First-principles data

With TM, we obtain for a Mo-for-Nb substitution in PdNb$_{2}$S$_{6}$ (space group C2/m) (on 1 of 6 sublattice sites) (remark: doubtful: it includes the strain energy of another functional's geometry) an energy of substitution of 1.48 eV.
With r2SCAN+rVV10, we obtain for the half-Heusler VRuSb(110) surface (space group F-43m) (thickness t = 8.4 Å) a surface formation energy of 2.05 J/m².